* Sn2GeSiO8 (Cmm2), -3.6% biaxial strain in the (010) plane: PBE electron effective mass 0.27 m_e
* SiGe2P4 (#11): MACE-MPA-0 (machine-learned potential) atomic volume 22.6 Å^3/atom